Simulation summary

With r²SCAN, we obtain for Cu$_3$Pd$_2$ in C2/m an EFG V$_{zz}$ (Pd) of -1.55 ×10²¹ V/m², a quadrupole asymmetry parameter for palladium of 0.48, a magnitude of e²qQ/h at the Pd site of 24.7 MHz and a highest pure quadrupole resonance frequency of palladium of 7.13 MHz.
Calculations on TlNa in Cmcm with r²SCAN yield an EFG V$_{zz}$ (Na) of -0.33 ×10²¹ V/m², a quadrupole asymmetry parameter for sodium of 0.81, a magnitude of e²qQ/h at the Na site of 0.834 MHz and a highest pure quadrupole resonance frequency of sodium of 0.460 MHz.